DFT results

We ran r2SCAN+rVV10 on the reaction Hf(NEtMe)4 → Hf(NEtMe)3* + NEtMe* (opening one of the surface's Si-O bonds; Hf(NEtMe)4 = tetrakis(ethylmethylamido)hafnium) on amorphous SiO2 bearing 4.1 fluorine atoms per square nanometer (surface cell area 1.45 nm²) (remark: one patch of a glass that a learned potential made; the slab has a lower form) and found that its transition-state Bader charge of the reacting Si atom is 3.30 e, its transition-state Bader charge of the reacting O atom is -1.58 e, its transition-state Bader charge of the reacting Hf atom is 2.46 e and its transition-state Bader charge of the reacting N atom is -1.50 e. When the reaction Si-H* + HfCp(NMe2)3 → Si-Hf(C5H5)(NMe2)2* + HNMe2 (HfCp(NMe2)3 = (cyclopentadienyl)tris(dimethylamido)hafnium) on β-Si3N4(0001) surface terminated with 6.0 Si-H and 6.0 NH groups per nm² (surface cell area 1.50 nm²) is calculated with r2SCAN+rVV10, the transition-state Bader charge of the reacting Si atom is 1.88 e, the transition-state Bader charge of the reacting H atom is 0.36 e, the transition-state Bader charge of the reacting Hf atom is 2.33 e and the transition-state Bader charge of the reacting N atom is -1.21 e.